Calculated properties

scalar-relativistic PBE0 gives an isolated system of one neutral osmium atom and one neutral mercury atom (state: lowest found, energy reference: free atoms) (remark: not checked against measurements; lacks spin-orbit coupling, which matters here) an interaction energy (1.2 Å apart) of 137.9 eV, an interaction energy (1.3 Å apart) of 90.06 eV, an interaction energy (1.4 Å apart) of 59.44 eV, an interaction energy (1.5 Å apart) of 39.56 eV, an interaction energy (1.6 Å apart) of 26.54 eV and an interaction energy (1.8 Å apart) of 11.46 eV.
scalar-relativistic MP2 predicts that an isolated system of one neutral hafnium atom and one neutral thallium atom (state: lowest found, energy reference: free atoms) (remark: not checked against measurements; lacks spin-orbit coupling, which matters here; less sure, as one determinant describes the pair poorly) has an interaction energy (1.6 Å apart) of 26.77 eV.
scalar-relativistic PBE0 predicts that an isolated system of one neutral lutetium atom and one neutral rhenium atom (state: lowest found, energy reference: free atoms) (remark: not checked against measurements; lacks spin-orbit coupling, which matters here) has an interaction energy (1.1 Å apart) of 153.3 eV, an interaction energy (1.2 Å apart) of 92.47 eV, an interaction energy (1.3 Å apart) of 55.62 eV, an interaction energy (1.4 Å apart) of 33.03 eV, an interaction energy (1.5 Å apart) of 19.25 eV and an interaction energy (1.6 Å apart) of 11.05 eV.